Computed values

| Formula | Case | Functional | Remark | Stored energy of the relaxed damage [eV] |
|---|---|---|---|---|
| HfO2 | recoiling O atom, monoclinic baddeleyite structure, axes a < b < c, β = 99°, bonded to 4 Hf, 192-atom cell at 0 K, kicked along [0.99 -1 -0.94], 71° from pointing at a bonded neighbour, on a line that passes 0.1 Å from the O atom 3.6 Å ahead, one trajectory after a recoil of 14.3 eV | HSE06 on r2SCAN geometries | not checked against measurements | 5.20 |
| Si3N4 | recoiling Si atom, β-Si3N4 structure, bonded to 4 N, 182-atom cell at 0 K, kicked about 3° off [10-10], 51° from pointing at a bonded neighbour, on a line that passes 1.1 Å from the Si atom 2.8 Å ahead, one trajectory after a recoil of 35.7 eV | HSE06 on r2SCAN geometries | not checked against measurements | 13.79 |
| SiO2 | recoiling Si atom, α-quartz structure, bonded to 4 O, 180-atom cell at 0 K, kicked about 3° off the line of one of its bonds, away from that neighbour, 66° from pointing at a bonded neighbour, 68° from the c axis, on a line that passes 1.4 Å from the Si atom 4.7 Å ahead, one trajectory after a recoil of 39.1 eV | PBEsol on r2SCAN geometries | not checked against measurements | 7.27 |